Formula; System; Method; Remark; Et − Ev (-1/-2), 4H-SiC [eV]
C interstitial near the nitrided SiO2/4H-SiC interface on the polar faces; 0.6 Å into the amorphous SiO2 from interface 2, the C face, (000-1), of 4H-SiC against nitrided SiO2, bonded to 1 N + 1 O + 1 Si at charge +2, bonded to 1 N + 1 O + 2 Si at charge -2; HISS; "one site in one model; one charge is only metastable; includes a wider rearrangement of the stack; the same calculation in HSE06 missed its lab check"; 4.26